First-principles data

- full-Heusler TiNi2Sn, in the ScNi2Sn lattice: DFT-PBEsol net magnetic moment 0.00 μB/atom
- MgO (Fm-3m), at 3 GPa: PBE+D2 calculated smallest direct gap 5.031 eV; vs expt.: MgO (cubic, Fm-3m) at ambient pressure: band gap 7.5 eV
- CaF2-type cobalt disilicide, +1% uniaxial strain parallel to [110]: GFN1-xTB (tight binding) (remark: without LO-TO splitting) highest zone-center phonon frequency 337 cm-1
- rock-salt NaCl (Fm-3m), -1.6% uniaxial strain along [110]: GW (G0W0@PBE) calculated smallest direct gap 8.046 eV; vs expt.: unstrained NaCl (cubic, Fm-3m): band gap 8.8 eV